Simulation summary

formula & symmetry & functional & calculated band gap [eV] \\
\hline
Mg$_2$AsP$_7$ & No. 1 & evGW0@r²SCAN & 1.22 \\